Simulation summary

1. GeSiO₄ in Cmmm, at 1.5 gigapascals: rigid-ion Morse (force field) volume 8.8 Å³/atom
2. GeSi9 in R3m: PET-MAD-S 1.6 (machine-learned potential) volume 20.4 Å³/atom
3. InGaTe2 in P-6m2: PBE+D3(BJ) volume 32.6 Å³/atom
4. GaSc₅N₆ in Amm2: r²SCAN volume 13.1 Å³/atom